Q: What does r2SCAN+rVV10 give for LiBe2F5 (P21)?
A: The static dielectric constant is 4.3.

Q: What does r2SCAN+rVV10 give for CaZnPCl (P63mc)?
A: The static dielectric constant is 10.4.

Task: estimate the r2SCAN result for LaV3O9 (P21/m).
Answer: static dielectric constant 13.9

When PbCl2 (C23, Pnma) is measured, the static permittivity is 33.5 (at 5 MHz).
Task: estimate the r2SCAN+rVV10 result for PbCl2 (Fm-3m).
Answer: static dielectric constant 27.7

As measured, Ba(N3)2 (P21/m) has a static permittivity of 7.7.
Q: What does HSE06 give for Ba(N3)2 (C2/m)?
A: The static dielectric constant is 7.1.

Task: estimate the r2SCAN+rVV10 result for TlCaCl3 (Pnma).
Answer: static dielectric constant 12.4

Task: estimate the r2SCAN result for ScSbO3 (Pnma).
Answer: static dielectric constant 29.5

Task: estimate the r2SCAN result for BaHf(BO3)2 (R-3).
Answer: static dielectric constant 12.8

Q: What does r2SCAN give for Nd4Ti3O12 (R-3)?
A: The static dielectric constant is 55.6.

Task: estimate the r2SCAN result for K3Nb3O6(BO3)2 (P31m).
Answer: static dielectric constant 23.3

Q: What does r2SCAN give for InTiNbN4 (Ima2)?
A: The static dielectric constant is 30.0.

Q: What does r2SCAN give for BeThB2O6 (Pca21)?
A: The static dielectric constant is 23.8.